Task: estimate the ωB97X-D3(BJ) result for an intermediate of the gas-phase ligand exchange TiF4 + SnCl4 → TiClF3 + SnCl3F (singlet, with both the old and the new bonds).
Answer: Sn–F separation for the bond created by the reaction 2.01 Å and MBO(Sn–F) for the bond formed during the reaction 0.48